| crystal | case | theory | W-W bond length (min) [Å] | d_max(W–W) [Å] | substrate–adsorbate bond distance d(W–C) [Å] |
|---|---|---|---|---|---|
| pristine tungsten (110) substrate | surface W atom (bonded to 10 W, and to C of the adsorbate; level with the adsorbate-free surface's top heavy atom) beside intact adsorbed HCOOH, adsorbed at a surface density of 0.88 × 10¹⁴ per cm² | r2SCAN+rVV10 | 2.69 | 3.34 | 2.19 |